First-principles data

Task: estimate the HSE06 result for Cu2CdSnTe3Se (Cm).
Answer: magnetic moment per atom 0.0 μB per atom